Calculated properties

| compound | symmetry | system | theory | remark | result | measured |
|---|---|---|---|---|---|---|
| calcium ferrite-type NaO$_4$ScTi | - | - | DFT-r2SCAN | - | mean atomic volume 11.0 Å³ per atom | - |
| cubic PtSSn | P2$_1$3, no. 198 | carriers: both | full matrix elements in PBEsol, on HSE06's bands | - | hole mobility μ$_h$ (full matrix elements) 310 cm2/V·s | - |
| monoclinic CuO$_8$Ta$_3$ | C2/c, no. 15 | - | r2SCANh | - | mean atomic volume 11.6 Å³ per atom | - |
| cubic Ba$_3$O$_5$Si | Pa$\bar{3}$, no. 205 | - | r2SCAN0 | - | E$_{form}$ -3.13 eV/atom | - |
| LaSn6Ru3IrTe6 | R3 | - | Boltzmann equation in r2SCAN | - | r2SCAN BTE coherent share of κ$_{lat}$ at 300 K 9.00 %; r2SCAN Boltzmann-transport lattice thermal conductivity anisotropy (highest/lowest direction) at 300 K 1.11; minimum principal component of κ$_{ph}$(300 K) from the BTE at the r²SCAN level 1.68 W/mK; average relative linewidth ⟨Γ/ω⟩ at 300 K from the r2SCAN phonon Boltzmann equation 1.10 %; average lattice thermal conductivity at 300 K (r2SCAN) 1.74 W/mK | - |
| Cu6GeSi | Fm-3m | - | DFT-r2SCAN | - | logarithmic average phonon frequency ω$_{log}$ in r2SCAN 17.4 meV; λ$_{ep}$⟨(ħω)²⟩ with the r²SCAN functional 128 meV² | - |
| tetragonal AlCu$_2$ITe$_2$ | I$\bar{4}$m2, no. 119 | - | DFT-r2SCAN | - | mean atomic volume 27.4 Å³ per atom | - |
| Lu2Pt2O7 | Fd-3m | - | DFT-HSE06 | - | calculated E$_g$ (direct) 3.87 eV; density ρ 11.10 g/cm3; energy above the convex hull of competing phases -134 meV per atom | - |
| orthorhombic K$_2$MgO$_4$Si | Pca2$_1$, no. 29 | - | r2SCAN+rVV10 | - | magnetic moment per atom 0.00 Bohr magnetons per atom | - |
| monoclinic I$_8$Li$_7$ | C2, no. 5 | - | DFT-HSE06 | - | calculated E$_{gap}$ 2.84 eV | - |
| monoclinic CuO$_8$P$_2$Sr$_2$ | C2/m, no. 12 | - | r2SCAN+U | - | density ρ 3.85 g/cm3; energy above the convex hull of competing phases -9 meV per atom | - |
| orthorhombic B$_2$Be$_2$O$_5$ | Cmc2$_1$, no. 36 | temperature: 900 | Boltzmann equation in r2SCAN | - | Tr(κ$_L$)/3 at 900 K from DFT (r2SCAN) and the Boltzmann transport equation 15.03 W/mK; minimum principal component of κ$_{ph}$(900 K) from the BTE at the r²SCAN level 11.06 W/mK; r2SCAN Boltzmann-transport lattice thermal conductivity anisotropy (highest/lowest direction) at 900 K 1.85; average relative linewidth ⟨Γ/ω⟩ at 900 K from the r2SCAN phonon Boltzmann equation 2.30 %; r2SCAN BTE coherent share of κ$_{lat}$ at 900 K 11.00 % | - |
| tetragonal AuIn$_2$La$_3$Se$_8$ | I$\bar{4}$2d, no. 122 | - | DFT-HSE06 | - | calculated E$_{gap}$ 2.38 eV | - |
| ZnGeTe2 | I-42d | - | r2SCANh | - | high-frequency dielectric constant 10.22; min. optical phonon freq. (Γ point) 18 1/cm; highest Γ-point phonon frequency including LO–TO splitting 184 1/cm | - |
| Mg2AlTaO6 | R3 | - | MPB, on r2SCAN with the gap of HSE06 | - | min. wavelength for anomalous dispersion (negative β$_2$) in a waveguide 589 nm | - |
| monoclinic CaLu$_2$O$_4$ | P2/m, no. 10 | - | DFT-HSE06 | - | calculated E$_g$ (direct) 4.61 eV; calculated E$_g$ (with SOC) 4.57 eV; density ρ 7.13 g/cm3; energy above the convex hull of competing phases 173 meV per atom | CaLu2O4 (CaFe2O4 type, Pnma): density 8.09 g/cm³ (single crystal, X-ray diffraction) |
| Bi2SF4 | R-3m | - | r2SCAN with the gap of HSE06, with independent particles | - | imaginary refractive index k of the film at 193 nm 2.01; film RI at 193 nm 1.22 | - |
| monoclinic CdCs$_2$GeHg$_2$Te$_6$ | C2/c, no. 15 | - | r2SCAN+rVV10 | - | E$_{form}$ -0.55 eV/atom | - |
| K2TlGaSn4 | Cc | - | DFT-r2SCAN | - | G-modulus 25 GPa; Young's modulus 59 GPa | - |
| cubic Fe$_3$Pd | Fm$\bar{3}$m, no. 225 | (211) slab | DFT-r2SCAN | - | surface energy per unit area 2.16 J m-2 | - |
| cubic As$_3$ClNa$_4$O$_{12}$Zn$_3$ | P$\bar{4}$3n, no. 218 | - | DFT-r2SCAN | - | calculated E$_{gap}$ 3.90 eV | - |
| monoclinic I$_5$Nb$_3$Te$_3$Ti | Cm, no. 8 | (31$\bar{2}$) slab | r2SCAN+rVV10 | may be polar | surface energy per unit area 0.42 J m-2 | - |
| Ca2MgHgS4 | P-3m1 | (01-11) surface | DFT-r2SCAN | perhaps lowered by a distortion | surface energy per unit area 0.41 J m-2 | - |
| K12Pr10Se3S20 | P2 | gap: HSE06, wavelength: 589, thickness: 500 | r2SCAN+rVV10 with independent particles and HSE06's gap, where absorption reaches 1 per μm | by direct transitions alone, 0.30 eV above the indirect gap | photon energy at which the absorption coefficient reaches 1 μm⁻¹ 1.94 eV | - |
| rutile HfO2 | P42/mnm | - | r2SCAN0 | - | E$_{form}$ -3.84 eV/atom | HfO2 (phase not stated): formation enthalpy -1140 kJ/mol (298 K) |
| trigonal ordered HgTa$_{0.5}$Nb$_{0.5}$HS$_2$ | P3m1, no. 156 | - | r2SCAN+rVV10 | - | mean atomic volume 17.5 Å³ per atom | - |
| rhombohedral In$_3$Li$_2$Sn$_3$ | R$\bar{3}$m, no. 166 | - | r2SCAN, from the Fermi surface | - | directionally averaged Drude plasma energy 2.33 eV | - |
| Be2AsN3 | Imm2 | - | DFT-HSE06 | - | mean atomic volume 8.5 Å³ per atom | - |
| Cs4Te3S3 | P21 | (100) surface | r2SCAN+rVV10 | - | surface energy per unit area 0.25 J m-2 | - |
| cubic F$_6$ORb$_8$ | Fm$\bar{3}$m, no. 225 | - | a learned potential, quasi-harmonic to first order, on a structure that the potential relaxed and DFT didn't | - | average linear thermal expansion coefficient at 300 K (machine-learning potential) 32.0 ppm/K; average Grüneisen parameter at 300 K from a machine-learning potential 1.34; MLIP-predicted isochoric thermal pressure coefficient at 300 K 2.22 MPa/K; α$_a$(300 K) from a machine-learned interatomic potential 32.0 ppm/K; α$_b$ (300 K, MLIP) 32.0 ppm/K; linear thermal expansion coefficient α$_c$ at 300 K calculated with a machine learning interatomic potential 32.0 ppm/K | - |
| orthorhombic AuTeTl | Pbca, no. 61 | - | DFT-r2SCAN | - | density ρ 9.24 g/cm3; energy above the convex hull of competing phases 7 meV per atom; cohesive energy of the solid 2.84 eV/atom | - |
| rhombohedral CaCoGdNi$_3$ | R3m, no. 160 | (10$\bar{1}$4) slab | DFT-r2SCAN | - | surface energy per unit area 1.40 J m-2 | - |